ordered In0.5Al0.5P (P-4m2), palladium interstitial (Pd_{i}); hybrid DFT (HSE06); Pd–P nearest-neighbour bond length for charge +1 2.35 Å; Pd–P nearest-neighbour bond length for charge 0 2.54 Å